Simulation summary

Formula; Symmetry; System; observed; Functional; Ionization energy [eV]
chromium niobate (CrNbO4); Pbcn, #60; (001) face; -; r2SCAN+U; 6.99
Cd4Li2MgSiTe8; I-4m2, #119; (100) face; -; r2SCAN+rVV10; 5.53
CaLi2Nb4O8; P2/m, #10; (001) face; -; DFT (r2SCAN); 2.23
bismuth copper oxyselenide (BiCuOSe); P4/nmm, #129; (102) face; -; r2SCAN+rVV10; 4.09
rocksalt potassium fluoride; -; (100) face; KF (Fm-3m): ionisation energy = 10.44 eV (photoelectric threshold); DFT (r2SCAN); 6.38
GeSi3Sn4; P-43m, #215; (100) face; -; DFT (r2SCAN); 4.91
rhodonite (manganese metasilicate); -; (01-1) face; -; r2SCAN+U; 5.90
InNi4O14Tl3; R-3m, #166; (10-14) face, spin-paired calculation; -; r2SCAN+U; 5.24
AuNaS; Ccc2, #37; (100) face; -; DFT-PBEsol; 3.68
AsB2O6Rb; I-42d, #122; (001) face; -; DFT (r2SCAN); 7.03
Al4La2O15Sr6; Cmc21, #36; (010) face; -; DFT (r2SCAN); 2.77
Li2Al4NbVN8; P21; (10-1) surface; -; DFT (r2SCAN); 4.54
AsCuGa2Se2; I-4m2, #119; (001) face; -; DFT (r2SCAN); 4.87
Cs2HgSiTe4; I-42m, #121; (110) face; -; r2SCAN+rVV10; 3.16
Cl8MnV3; P-3m1, #164; (0001) face; -; r2SCAN+U+rVV10; 6.08
KMg2S2ScSe2; P-3m1, #164; (01-12) face; -; DFT (r2SCAN); 5.00
Ag2BaGeTe4; I222, #23; (100) face; -; r2SCAN+rVV10; 4.95
magnesium hydride (MgH2); P-3m1, #164; (0001) face; -; r2SCAN+rVV10; 6.87
BiLiSe2; I41/amd, #141; (100) face; -; r2SCAN+rVV10; 5.12
paraelectric LiNbO3; R-3c; (01-18) surface; -; DFT (r2SCAN); 7.35
Mg3Nb2O8; C2/m, #12; (010) face; -; DFT (r2SCAN); 6.57
Al7P8Sc; P-4m2, #115; (118) face; -; DFT (r2SCAN); 5.80
Be3HgTe4; C2, #5; (102) face; -; DFT (r2SCAN); 5.48
Ca4HfO20Si4Ti3; P-1, #2; (11-1) face; -; DFT (r2SCAN); 6.75